Q: What does DFT (r2SCAN) give for Cu4TiSc3 [P4/mmm]?
A: The Sc 3d PDOS at EF (states/eV/Sc atom) is 0.70, the Ti 3d PDOS at EF (states/eV/Ti atom) is 1.04 and the Cu 3d PDOS at EF (states/eV/Cu atom) is 0.096.

Q: What does DFT (r2SCAN) give for Sc6Mg2C [Fm-3m]?
A: The ε2^inter(3 eV) is 9.1 and the ε2^inter(5 eV) is 5.0.

Task: estimate the DFT (r2SCAN) result for LaPdAuAl2 [P4/nmm].
Answer: Bader volume averaged over La sites 22.2 Å3, Bader volume averaged over Pd sites 31.3 Å3, Bader volume averaged over Au sites 27.8 Å3 and Bader volume averaged over Al sites 10.2 Å3

Q: What does DFT (r2SCAN) give for Rh2RuZr5 [Pbam]?
A: The Zr 4d PDOS at EF (states/eV/Zr atom) is 0.92, the Ru 4d PDOS at EF (states/eV/Ru atom) is 0.43 and the Rh 4d PDOS at EF (states/eV/Rh atom) is 0.35.

Task: estimate the r²SCAN+U result for WNaCsF6 [P-31c].
Answer: DOS effective mass md* of the conduction band 19 m0, electron effective density of states (Nc) at 300 K 2.1e+21 per cm³, spacing of the two lowest conduction bands in the spin channel of the CBM 0.00 eV, absolute energy difference between the majority- and minority-spin conduction band edges 0.95 eV, m*_DOS,h 24 m0 and valence-band effective DOS at 300 K 3e+21 per cm³

Task: estimate the r²SCAN shifted to the HSE06 gap result for RhKTeO6 [P312].
Answer: ordinary refractive index at 589 nm 2.14 and refractive index nc at 589 nm 2.12

Task: estimate the DFT (r2SCAN) result for In5AgPd2Ca2 [P4/mbm].
Answer: EFG Vzz (Ca) -3.41 ×10²¹ V/m², electric field gradient asymmetry η at the calcium nucleus 0.13, magnitude of e²qQ/h at the Ca site 3.36 MHz and highest-frequency Ca NQR line 0.719 MHz

Task: estimate the DFT (r2SCAN) result for NpBa2RbO5 [Immm].
Answer: E_above_hull 12 meV/atom, cohesion energy 5.55 eV atom⁻¹, crystal density 6.31 g cm⁻³ and SOC-corrected formation energy -2.964 eV atom⁻¹

Q: What does DFT (r2SCAN) give for Ag3OF2 [Pnma]?
A: The density of states at the Fermi level is 0.34 per eV per atom.

Task: estimate the r²SCAN+rVV10 shifted to the HSE06 gap result for Zn3SbBr3 [Pm].
Answer: computed absorption onset relative to the band gap 1.13 eV, photon energy hν at the 10 per micron onset of direct absorption 3.23 eV, direct-transition absorption coefficient α(589 nm) 0.62 per μm and maximum theoretical PV efficiency for a 0.5-micrometer-thick absorber (direct absorption only) 14.3 %

Q: What does DFT (r2SCAN) give for NiPt2Sn4 [R-3m]?
A: The density of states at the Fermi level is 0.32 per eV per atom.

Task: estimate the r²SCAN+rVV10 result for Cu2AgCsI4 [I222].
Answer: me* 0.42 m0

Q: What does DFT (r2SCAN) give for ScY3Si2C [Immm]?
A: The ε2^inter(0.5 eV) is 20, the ε2^inter(0.75 eV) is 20, the ε2^inter(1 eV) is 20, the ε2^inter(1.25 eV) is 16, the ε2^inter(1.5 eV) is 15 and the ε2^inter(2 eV) is 20.

Q: What does r²SCAN+rVV10 give for YCe2Tl3Se6 [C2/m]?
A: The Y 4d orbital occupancy per atom is 1.7, the Se 4p orbital occupancy per atom is 4.6 and the centre of gravity of the occupied Se 4p states with respect to the top of the valence band is -2.85 eV.

Task: estimate the DFT (r2SCAN) result for In2AgBaGe [I4mm].
Answer: density of states at the Fermi level 0.21 per eV per atom

Q: What does DFT (r2SCAN) give for PrNiGe [Pnma]?
A: The B0 is 70 GPa.